Computed values

gas-phase reaction GaF → Ga + F; a collision-limit estimate on CCSD(T)//PBE0-D3(BJ) (remark: not checked against measurements); log10 of an upper bound on the high-pressure rate constant in s⁻¹ (200 °C) -48.3; log10 of an upper bound on the high-pressure rate constant in s⁻¹ (300 °C) -37.2; log10 of an upper bound on the high-pressure rate constant in s⁻¹ (400 °C) -29.4
gas-phase reaction Te(OSiMe3)2 → Te(OSiMe3) + OSiMe3; a collision-limit estimate on PBE0-D3(BJ) (remark: not checked against measurements); log10 of an upper bound on the high-pressure rate constant in s⁻¹ (200 °C) -11.2; log10 of an upper bound on the high-pressure rate constant in s⁻¹ (300 °C) -5.7; log10 of an upper bound on the high-pressure rate constant in s⁻¹ (400 °C) -1.8